Computed values

With r2SCAN, we obtain for the crystalline HfTiC2/HfSiO4 interface, with 4.5 O/nm² at the interface (remark: a learned potential made the glass) a separated-electrode WF of 4.590 eV.
Calculations on crystalline Zr3MoC4 on amorphous ZrO2 with 7 O/nm² between them with r2SCAN (remark: a learned potential made the glass) yield a separated-electrode WF of 5.091 eV.
Calculations on the crystalline V3Al/ZrO2 interface, with 7 O/nm² at the interface with r2SCAN (remark: a learned potential made the glass) yield a separated-electrode WF of 4.944 eV and an ideal work of separation with unrelaxed surfaces of 2.645 J/m^2.
With r2SCAN, we obtain for the crystalline Mo3Pt/ZrO2 interface, with 4.5 O/nm² at the interface (remark: a learned potential made the glass) a separated-electrode WF of 5.296 eV and an ideal work of separation with unrelaxed surfaces of 2.877 J/m^2.
Calculations on the crystalline Ta3Zr/ZrO2 interface with r2SCAN (remark: a learned potential made the glass) yield a separated-electrode WF of 4.346 eV and an ideal work of separation with unrelaxed surfaces of 3.792 J/m^2.
With r2SCAN, we obtain for the crystalline Cr/Al2O3 interface (remark: a learned potential made the glass) a separated-electrode WF of 4.799 eV and an ideal work of separation with unrelaxed surfaces of 3.145 J/m^2.
Calculations on the BeIr/ZrO2 interface with r2SCAN (remark: a learned potential made the glass) yield a separated-electrode WF of 4.219 eV and an ideal work of separation with unrelaxed surfaces of 3.115 J/m^2.
With r2SCAN, we obtain for the crystalline ZrC/Al2O3 interface (remark: a learned potential made the glass) a separated-electrode WF of 3.860 eV and an ideal work of separation with unrelaxed surfaces of 1.629 J/m^2.
Calculations on the crystalline Ti3AlN4/Al2O3 interface, with 7 O/nm² at the interface with r2SCAN (remark: a learned potential made the glass) yield a separated-electrode WF of 5.990 eV.
With r2SCAN, we obtain for the Cd3Ga/Al2O3 interface (remark: a learned potential made the glass) a separated-electrode WF of 3.903 eV and an ideal work of separation with unrelaxed surfaces of 0.534 J/m^2.
With r2SCAN, we obtain for the crystalline Zr3TaC4/Al2O3 interface (remark: a learned potential made the glass) a separated-electrode WF of 3.324 eV and an ideal work of separation with unrelaxed surfaces of 1.551 J/m^2.
Calculations on Pd on amorphous Al2O3 with r2SCAN (remark: a learned potential made the glass) yield a separated-electrode WF of 4.956 eV and an ideal work of separation with unrelaxed surfaces of 1.016 J/m^2.
With r2SCAN, we obtain for the Ir/HfSiO4 interface (remark: a learned potential made the glass) a separated-electrode WF of 5.172 eV and an ideal work of separation with unrelaxed surfaces of 0.923 J/m^2.
Calculations on the crystalline W3Hf/HfO2 interface, with 7 O/nm² at the interface with r2SCAN (remark: a learned potential made the glass) yield a separated-electrode WF of 4.717 eV and an ideal work of separation with unrelaxed surfaces of 2.736 J/m^2.
With r2SCAN, we obtain for BeNi on amorphous Al2O3 (remark: a learned potential made the glass) a separated-electrode WF of 4.277 eV and an ideal work of separation with unrelaxed surfaces of 2.209 J/m^2.
With r2SCAN, we obtain for the crystalline IrPd/ZrO2 interface, with 2 O/nm² at the interface (remark: a learned potential made the glass) a separated-electrode WF of 5.986 eV and an ideal work of separation with unrelaxed surfaces of 1.996 J/m^2.